Calculated properties

Formula; Symmetry; System; Method; Remark; Result; measured
PtS2Se2Zr; -; ultrathin sheet, +3% uniaxial strain along the shortest lattice vector; MS2; doubtful; conduction band minimum below the vacuum level 5.19 eV; -
CoH3Pb; Cmcm; external pressure of 3 GPa; rVV10; -; "longest Co bond length in the first coordination shell 1.641 angstrom; relative volume change -6.755 %"; -
ordered In0.75Ga0.25Te0.5Se0.5; P3m1; +1% strain along [1-100], no Poisson relaxation; HSE03; -; calculated energy band gap 0.59 eV; -
NbReTe4; P3m1; external pressure of 1.5 GPa; RPBE; -; calculated energy band gap 0.00 eV; -
As2CuNiSr; I-4m2; +1.5% uniaxial strain parallel to [100]; SevenNet-0 (machine-learned potential); -; mean atomic volume 18.8 Å3/atom; -
Co2Si; Fm-3m; no spin; revPBE; doubtful: it includes the strain energy of another functional's geometry; relative energy (reference: run with ferromagnetic initial moments) 2.19 meV per Co atom; -
cubic aluminum antimonide; -; -; HSE06; -; calculated minimum direct band gap 2.383 eV; smallest direct gap 2.22 eV (single crystal, 300 K, p-type, electroreflectance)
AlBiO3; I4/mcm; -; PBEsol; -; calculated energy band gap 1.48 eV; -